Simulation summary

DFT (PBEsol) run on CaMg6Y (space group P-6m2), neutral Y-on-Mg antisite (site 1 of 2), 48-atom cell finished: DOS near EF (about ±0.4 eV) = 0.734 states/eV per atom
DFT (r2SCAN) run on Cu₂O₇Sr₃ (space group I4/mmm), Ba incorporated on the Sr sublattice (BaSr) (9-fold site), 1-in-12 replacement finished: DOS near EF (about ±0.4 eV) = 0.490 states/eV per atom
HISS+SOC run on C₄Cu₄N₄S₃Se (space group R3m) finished: reciprocal of the direction-averaged inverse hole effective mass = 0.630 m₀
DFT (r2SCAN) run on Pb₃S₄SeSn₂ (space group I4mm), (100) surface plane, 8.3 Å thick film (remark: doubtful: it includes the strain energy of another functional's geometry) finished: E_surf = 0.2 J/m2
BEEF-vdW run on PtAu4 (space group I4/m), (101) surface, 6.9 Å film finished: electron work function = 5.4 eV
optPBE-vdW run on Al₂AsIn₂P₃ (space group Cm) finished: calculated bandgap = 1.0 eV
DFT (r2SCAN) run on LiCd2AlSe4 (space group I-4), Zn substituting for Al, 1 in 5 finished: substitution energy = 2.2 eV
DD-RSH-CAM run on Al₃As₄In₂Sb (space group I4̄m2), neutral Al-on-As antisite defect (AlAs) (site 1 of 2), 30-site supercell (remark: doubtful) finished: total magnetization of the cell = 0.000 Bohr magnetons
HISS run on Pt₄SbSrZn (space group P1̄), neutral Pt monovacancy (VPt) (site 2 of 4), 42-site supercell finished: DOS near EF (about ±0.4 eV) = 0.255 states/eV per atom
DFT (PBEsol) run on AlCuPt₂ (space group P4/mmm), Sc incorporated on the Pt sublattice (ScPt), 1-in-16 replacement finished: substitution energy = 0.5 eV
DFT (r2SCAN) run on Al₂Ga₂Rh₃ (space group R3̄m), (0001) surface plane, 13.5 Å thick film finished: E_surf = 1.3 J/m2
hybrid DFT (HSE06) run on As₃Ga₆N₂P (space group P1) finished: DOS near EF (about ±0.4 eV) = 0.032 states/eV per atom